First-principles data

Within Boltzmann equation in PET-MAD, on a structure that the potential relaxed and DFT didn't, ZnTaWN3 [R3m, no. 160] (temperature: 300) (remark: without scattering by electrons) is found to have a lattice contribution to the thermal conductivity along b at 300 K (Boltzmann transport, ML interatomic potential) of 51.45 W m⁻¹ K⁻¹ and a c-axis κ_lat at 300 K from Boltzmann transport with a machine-learned force field of 14.86 W m⁻¹ K⁻¹.
ZrVO3 [R3c, no. 161] was studied in r2SCAN+U, where its D_calc equals 5.35 g/cm^3 and its formation energy with respect to competing phases equals 35 meV per atom.
Ag4AsPS6 [Cm, no. 8] was studied in r2SCAN, where its D_calc equals 4.65 g/cm^3, its formation energy with respect to competing phases equals 26 meV per atom and its cohesion energy equals 3.16 eV atom⁻¹.
MgInMoF6 [Imma, no. 74] was studied in r2SCAN+U, where its ΔEf equals -2.9 eV atom⁻¹.
Within Boltzmann equation in the hybrid HSE06, ZnGeTeO6 [P312, no. 149] (temperature: 300) is found to have an average lattice thermal conductivity at 300 K (HSE06) of 6.4 W m⁻¹ K⁻¹, a lattice contribution to the thermal conductivity at 300 K, minimized over direction (Boltzmann equation, HSE06 hybrid functional) of 4.50 W m⁻¹ K⁻¹, a HSE06 Boltzmann-transport lattice thermal conductivity anisotropy (highest/lowest direction) at 300 K of 1.64, a mean relative phonon linewidth at 300 K (BTE, HSE06) of 1.79 % and a relative coherence contribution to the lattice thermal conductivity at 300 K (BTE, HSE06) of 4.18 %.
HgSnAs2 [I-42d, no. 122] was studied in r2SCAN with spin-orbit coupling, where its E_inv (r2SCAN, negative for inverted bands) equals -1.01 eV.
MoBO3 [Cmcm] was studied in r2SCAN+U, where its bulk modulus B0 equals 167 GPa.
Within r2SCAN+U, Na2PbNiO4 [C2/m] is found to have a shear modulus of 67 GPa and a Young's modulus E of 168 GPa.